Calculated properties

| crystal | symmetry | case | method | average surface energy [J/m2] | tensile surface stress averaged over both faces and all in-plane directions [N/m] |
|---|---|---|---|---|---|
| Ga4YLi | P-6m2, #187 | (10-11) surface, outermost layer Li, subsurface Ga and, on the other side, outermost layer Ga, subsurface YGa | r2SCAN | 1.11 | 1.0 |